Computed values

NiGe(101) [Pnma] on top of InSe(0001) [R3m] was studied in r²SCAN+rVV10, where its smallest cross-interface atomic separation equals 2.38 angstrom and its interface dipole (ID) equals -0.0447 eV.

Within r²SCAN+rVV10, TiN(100) [Fm-3m] on top of Na3OCl(100) [Pm-3m], fit 2 is found to have a smallest cross-interface atomic separation of 1.93 angstrom and an interface dipole (ID) of 1.15 eV.

Within r²SCAN+rVV10, C2/m TaAs2(20-1) on Amm2 BaTiO3(010) is found to have a smallest cross-interface atomic separation of 1.87 angstrom and an interface dipole (ID) of 1.59 eV.

Within r²SCAN+rVV10, Fm-3m ZrB12(100) on Pnma Ba3GeO(010) is found to have a smallest cross-interface atomic separation of 1.40 angstrom and an interface dipole (ID) of 2.97 eV.